Ta₄Nb₃ (space group P6/mmm), (0001) biaxial strain, ε = -2.4% | PBEsol+DMFT | largest lasting moment of a d shell in the paramagnet 0.065 μB | largest instantaneous moment of a d shell 1.714 μB | mass enhancement of the quasiparticles 1.029
ZrTiSnS₆ (space group P3m1) | PBEsol+DMFT | largest lasting moment of a d shell in the paramagnet 0.022 μB | largest instantaneous moment of a d shell 1.416 μB
Mn₅Ru (space group Cmmm) | PBEsol+DMFT | largest lasting moment of a d shell in the paramagnet 1.015 μB | largest instantaneous moment of a d shell 2.307 μB | mass enhancement of the quasiparticles 2.228
MnCo₂Sn₃ (space group Cmmm), (100) biaxial strain, ε∥ = +2%, ε⊥ = 0 | PBEsol+DMFT | largest lasting moment of a d shell in the paramagnet 3.087 μB | largest instantaneous moment of a d shell 3.315 μB
NiGaP (space group F4̄3m) | PBEsol+DMFT | largest lasting moment of a d shell in the paramagnet 0.025 μB | largest instantaneous moment of a d shell 0.980 μB | mass enhancement of the quasiparticles 1.112
LaPd₂Au₂Ag (space group Imm2) | PBEsol+DMFT | largest lasting moment of a d shell in the paramagnet 0.011 μB | largest instantaneous moment of a d shell 0.655 μB | mass enhancement of the quasiparticles 1.009
ZrMoSe3Te (space group P3m1), at 2 GPa | PBEsol+DMFT | largest lasting moment of a d shell in the paramagnet 0.028 μB | largest instantaneous moment of a d shell 1.784 μB | mass enhancement of the quasiparticles 1.002
TiVTaC₃ (space group Imm2) | PBEsol+DMFT | largest lasting moment of a d shell in the paramagnet 0.195 μB | largest instantaneous moment of a d shell 1.745 μB | mass enhancement of the quasiparticles 1.146
Ca2Rh3As (space group R-3m), +0.5% biaxial strain in the (0001) plane | PBEsol+DMFT | largest lasting moment of a d shell in the paramagnet 0.060 μB | largest instantaneous moment of a d shell 1.089 μB | mass enhancement of the quasiparticles 1.119
CuNiIn3 (space group P3m1), on the lattice of PdNiIn3 | PBEsol+DMFT | largest lasting moment of a d shell in the paramagnet 0.032 μB | largest instantaneous moment of a d shell 0.941 μB | mass enhancement of the quasiparticles 1.100
FePdPt₂ (space group P4/mmm), +1.5% strain along the [110] axis, no transverse cell relaxation | PBEsol+DMFT | largest lasting moment of a d shell in the paramagnet 2.955 μB | largest instantaneous moment of a d shell 3.083 μB
ScMnFe₃Co (space group R3m) | PBEsol+DMFT | largest lasting moment of a d shell in the paramagnet 3.705 μB | largest instantaneous moment of a d shell 3.831 μB
1T-TiSe₂ (space group P3̄m1) | PBEsol+DMFT | largest lasting moment of a d shell in the paramagnet 0.040 μB | largest instantaneous moment of a d shell 1.471 μB | mass enhancement of the quasiparticles 1.093
CrCdInF₆ (space group P312), lattice parameters set to MoCdInF₆ values | PBEsol+DMFT | largest lasting moment of a d shell in the paramagnet 2.941 μB | largest instantaneous moment of a d shell 3.022 μB
infinite-layer SrCuO₂, (001) biaxial strain, ε = -0.8% | PBEsol+DMFT | largest lasting moment of a d shell in the paramagnet 0.165 μB | largest instantaneous moment of a d shell 0.755 μB | mass enhancement of the quasiparticles 1.630
FeTaCSe2 (space group P3m1) | PBEsol+DMFT | largest lasting moment of a d shell in the paramagnet 0.209 μB | largest instantaneous moment of a d shell 1.644 μB | mass enhancement of the quasiparticles 1.203
MnCo₅Pt₂ (space group I4/mmm) | PBEsol+DMFT | largest lasting moment of a d shell in the paramagnet 3.603 μB | largest instantaneous moment of a d shell 3.760 μB
Ti2ZrNi4Sb4 (space group I-42m) | PBEsol+DMFT | largest lasting moment of a d shell in the paramagnet 0.032 μB | largest instantaneous moment of a d shell 1.625 μB
gamma TiAl | PBEsol+DMFT | largest lasting moment of a d shell in the paramagnet 0.309 μB | largest instantaneous moment of a d shell 1.670 μB | mass enhancement of the quasiparticles 1.265
ScTiMn4 (space group F-43m) | PBEsol+DMFT | largest lasting moment of a d shell in the paramagnet 0.591 μB | largest instantaneous moment of a d shell 2.103 μB | mass enhancement of the quasiparticles 1.629
VCr₂S₆ (space group P3̄1m) | PBEsol+DMFT | largest lasting moment of a d shell in the paramagnet 2.561 μB | largest instantaneous moment of a d shell 2.946 μB
NbRuRhGa (space group F4̄3m) | PBEsol+DMFT | largest lasting moment of a d shell in the paramagnet 0.168 μB | largest instantaneous moment of a d shell 1.663 μB | mass enhancement of the quasiparticles 1.179
Mo₂STe₃ (space group P3̄m1), (0001) biaxial strain, ε = -2% | PBEsol+DMFT | largest lasting moment of a d shell in the paramagnet 0.032 μB | largest instantaneous moment of a d shell 1.770 μB
HfAgNiCu (space group Pmmm) | PBEsol+DMFT | largest lasting moment of a d shell in the paramagnet 0.048 μB | largest instantaneous moment of a d shell 1.013 μB | mass enhancement of the quasiparticles 1.105